Formula, Symmetry, Functional, Result
rhombohedral intermetallic MgAu4Zn2Sn, R-3m, r²SCAN, reflectance at 450 nm 79 %; reflectance at 550 nm 80 %; reflectance at 633 nm 82 %; reflectance at 650 nm 82 %
LuNi2 Laves phase, Fd-3m, r²SCAN, Lu 5d electron count per atom (filled states) 2.4; occupied Lu 5d band center relative to the Fermi level -2.76 eV; Lu 4f electron count per atom (filled states) 14; occupied Lu 4f band center relative to the Fermi level -4.66 eV; Ni 3d electron count per atom (filled states) 8.8; occupied Ni 3d band center relative to the Fermi level -1.96 eV